DFT results

When Ti2NbSn (P42/mmc) is calculated with GGA-PBEsol, the near-Fermi-level density of states (DOS, window half-width ≈ 0.4 eV) is 1.387 states/eV per atom.